DFT results

We ran r²SCAN on La3IrPd2 (Cmmm) and found that its ⟨q_Bader⟩(La) is 1.40 e, its ⟨q_Bader⟩(Ir) is -1.74 e and its ⟨q_Bader⟩(Pd) is -1.23 e.
We ran r²SCAN on La2Zn2In (P4/mbm) and found that its ⟨q_Bader⟩(La) is 1.16 e, its ⟨q_Bader⟩(Zn) is -0.73 e and its ⟨q_Bader⟩(In) is -0.86 e.
When EuCuIn4 (Cmcm) is calculated with r²SCAN, the ⟨q_Bader⟩(Eu) is 1.24 e, the ⟨q_Bader⟩(Cu) is -0.51 e and the ⟨q_Bader⟩(In) is -0.18 e.
We ran r2SCAN+rVV10 on Ta3WS8 (Imm2) and found that its ⟨q_Bader⟩(Ta) is 1.86 e, its ⟨q_Bader⟩(W) is 1.46 e and its ⟨q_Bader⟩(S) is -0.88 e.
We ran r²SCAN on CaPt5Ga2 (Immm) and found that its ⟨q_Bader⟩(Ca) is 1.48 e, its ⟨q_Bader⟩(Pt) is -0.59 e and its ⟨q_Bader⟩(Ga) is 0.74 e.
When tetrafluorobenzene (C6H2F4) (P21/c) is calculated with r2SCAN+rVV10, the ⟨q_Bader⟩(C) is 0.40 e, the ⟨q_Bader⟩(H) is 0.15 e and the ⟨q_Bader⟩(F) is -0.68 e.
When PdIn10S10 (Pbam) is calculated with r2SCAN+rVV10, the ⟨q_Bader⟩(Pd) is -0.95 e, the ⟨q_Bader⟩(In) is 1.06 e and the ⟨q_Bader⟩(S) is -0.97 e.
We ran r²SCAN on K2Cd3O4 (C2/c) and found that its ⟨q_Bader⟩(K) is 0.82 e, its ⟨q_Bader⟩(Cd) is 1.12 e and its ⟨q_Bader⟩(O) is -1.25 e.
When Cs3LaTe2O9 (P63/mmc) is calculated with r²SCAN, the ⟨q_Bader⟩(Cs) is 0.86 e, the ⟨q_Bader⟩(La) is 2.25 e, the ⟨q_Bader⟩(Te) is 3.32 e and the ⟨q_Bader⟩(O) is -1.27 e.
When Sr4PdPt (I41/amd) is calculated with r²SCAN, the ⟨q_Bader⟩(Sr) is 1.19 e, the ⟨q_Bader⟩(Pd) is -2.27 e and the ⟨q_Bader⟩(Pt) is -2.48 e.
When CsCuAsO4 (C2/m) is calculated with r2SCAN+U, the ⟨q_Bader⟩(Cs) is 0.90 e, the ⟨q_Bader⟩(Cu) is 1.22 e, the ⟨q_Bader⟩(As) is 2.78 e and the ⟨q_Bader⟩(O) is -1.22 e.
When RbBa2PuI8 (P2/m) is calculated with r2SCAN+U, the ⟨q_Bader⟩(Rb) is 0.84 e, the ⟨q_Bader⟩(Ba) is 1.54 e, the ⟨q_Bader⟩(Pu) is 1.83 e and the ⟨q_Bader⟩(I) is -0.72 e.
When La5MgCo2 (Immm) is calculated with r²SCAN, the ⟨q_Bader⟩(La) is 0.76 e, the ⟨q_Bader⟩(Mg) is -0.68 e and the ⟨q_Bader⟩(Co) is -1.56 e.
We ran r²SCAN on Li8AuCd3 (Cm) and found that its ⟨q_Bader⟩(Li) is 0.85 e, its ⟨q_Bader⟩(Au) is -2.15 e and its ⟨q_Bader⟩(Cd) is -1.54 e.
When chromium antimonate (CrSbO4) (Cmmm) is calculated with r2SCAN+U, the ⟨q_Bader⟩(Cr) is 1.95 e, the ⟨q_Bader⟩(Sb) is 3.09 e and the ⟨q_Bader⟩(O) is -1.26 e.
We ran r²SCAN on NaAgCu2Cl4 (I-42m) and found that its ⟨q_Bader⟩(Na) is 0.88 e, its ⟨q_Bader⟩(Ag) is 0.56 e, its ⟨q_Bader⟩(Cu) is 0.65 e and its ⟨q_Bader⟩(Cl) is -0.68 e.
When Li3Mg2TaO6 (C2/m) is calculated with r²SCAN, the ⟨q_Bader⟩(Li) is 0.90 e, the ⟨q_Bader⟩(Mg) is 1.75 e, the ⟨q_Bader⟩(Ta) is 2.95 e and the ⟨q_Bader⟩(O) is -1.53 e.
We ran r²SCAN on VW3Mo2 (Cmmm) and found that its ⟨q_Bader⟩(V) is 0.77 e, its ⟨q_Bader⟩(W) is -0.27 e and its ⟨q_Bader⟩(Mo) is 0.02 e.
When CaZnMn3Si5O15 (P-1) is calculated with r2SCAN+U, the ⟨q_Bader⟩(Ca) is 1.64 e, the ⟨q_Bader⟩(Zn) is 1.39 e, the ⟨q_Bader⟩(Mn) is 1.58 e, the ⟨q_Bader⟩(Si) is 3.32 e and the ⟨q_Bader⟩(O) is -1.63 e.
When K2PuW3O12 (R-3m) is calculated with r2SCAN+U, the ⟨q_Bader⟩(K) is 0.92 e, the ⟨q_Bader⟩(Pu) is 2.56 e, the ⟨q_Bader⟩(W) is 3.26 e and the ⟨q_Bader⟩(O) is -1.18 e.
We ran r2SCAN+rVV10 on MnZrSe3 (P21/m) and found that its ⟨q_Bader⟩(Mn) is 1.16 e, its ⟨q_Bader⟩(Zr) is 2.01 e and its ⟨q_Bader⟩(Se) is -1.06 e.
When Ca4HoO(BO3)3 (Cm) is calculated with r²SCAN, the ⟨q_Bader⟩(Ca) is 1.61 e, the ⟨q_Bader⟩(Ho) is 2.23 e, the ⟨q_Bader⟩(B) is 2.40 e and the ⟨q_Bader⟩(O) is -1.59 e.
When Mg3RuZn8 (P3m1) is calculated with r²SCAN, the ⟨q_Bader⟩(Mg) is 1.58 e, the ⟨q_Bader⟩(Ru) is -0.87 e and the ⟨q_Bader⟩(Zn) is -0.48 e.
We ran r²SCAN on Ta2RhAu (Pmmm) and found that its ⟨q_Bader⟩(Ta) is 1.04 e, its ⟨q_Bader⟩(Rh) is -0.95 e and its ⟨q_Bader⟩(Au) is -1.12 e.